Compound	System	Method	Remark	Result
a free-standing (101) film of 8 cation layers cut from polar orthorhombic (Pca21) HfO2	polar axis c, with 1 H2O taken up on each face and 1 × (H⁺ taken off on the positive face and H⁺ added on the negative face) per 36 Å² cell	r2SCAN on r2SCAN+rVV10 geometries	not checked against measurements	surface energy (mean of both faces, relative to the crystal and free H2O at 0 K) 0.93 J/m2; energy relative to the bulk monoclinic (P21/c) phase and free H2O at 0 K 325.4 meV per cation; energy of the crystal that it was cut from relative to the bulk monoclinic (P21/c) phase 61.7 meV per cation; energy change from the bare film (per cell, taking up H2O, negative if favorable) -5.314 eV
slab model of the monoclinic ZrO2 (111) surface (P21/c, free-standing, 5 cation layers)	with 4 HF taken up on each face per 49 Å² cell	one-shot HSE06 on r2SCAN+rVV10 orbitals and geometries	not checked against measurements	surface energy (mean of both faces, relative to the crystal and free HF at 0 K) -0.78 J/m2; energy relative to the bulk monoclinic (P21/c) phase and free HF at 0 K -241.8 meV per cation; energy change from the bare film (per HF taken up, negative if favorable) -1.562 eV
slab model of the monoclinic Hf0.5Zr0.5O2 (100) surface (P21/c, free-standing, 6 cation layers)	Hf and Zr in alternate planes, with 1 HCl taken up on each face per 27 Å² cell	r2SCAN+rVV10	not checked against measurements	surface energy (mean of both faces, relative to the crystal and free HCl at 0 K) 0.82 J/m2; energy relative to the bulk monoclinic (P21/c) phase and free HCl at 0 K 233.5 meV per cation; energy change from the bare film (per HCl taken up, negative if favorable) -2.134 eV